Simulation summary

At the LDA level, an SnS-type monolayer of PbSnS2 (Sn and S above, Pb and S below) (relaxed from a polar start) (remark: not checked against measurements) shows an effective charge of a metal atom over its polar displacement of 4.9 e.

According to r²SCAN+rVV10, an SnS-type monolayer of Pb2STe (Pb and S above, Pb and Te below) (relaxed from a polar start) (remark: not checked against measurements; another form is lower than the polar one) has an effective charge of a metal atom over its polar displacement of 4.0 e.